Calculated properties

r2SCAN molecular dynamics predicts that one impact of a neutral 14.3 eV Xe atom on bare Pt(111) surface (45° off-normal incidence, aimed along a line 0.97 Å from one top-layer Pt atom and 1.34 Å from another, substrate temperature 0 K) (remark: not checked against measurements; one trajectory, not a mean) has a KE of reflected Xe of 6.96 eV, a percentage of initial kinetic energy retained by the reflected xenon of 48.7 %, an outgoing angle of the reflected xenon atom with respect to the surface normal of 55 degrees and an angle through which the reflected Xe projectile is deflected from its original direction of 83 degrees.